c-In2O3, Mo replacing In neighboring Al replacing In, charge +2, spin 1/2, on the In site with 6 O at a mean 2.18 Å and the In site with 6 O at a mean 2.19 Å, about C1 symmetry, nucleus: In with 6 O at 2.15 to 2.42 Å, 3.43 Å from the atom with the most spin / DD-PBE0 on HSE06 geometries / e²Qq/h of ¹¹⁵In 217 MHz / integrated spin magnetization in the atom's Voronoi volume 0.002 electrons